Crystal & Symmetry & Case & Functional & Calculated E$_{gap}$ [eV] \\
\hline
Cd$_3$Zn$_3$SSe$_5$ & P3m1 & - & GW (G0W0@PBE) & 1.58 \\
MgCdZn$_5$O$_7$ & R3m & - & HSE06 & 1.95 \\
SbICl$_6$ & P-42$_1$m & - & HSE06+D3 & 1.42 \\
NiFe & P4$_2$/mmc & Pmmm initial structure & HISS & 0.00 \\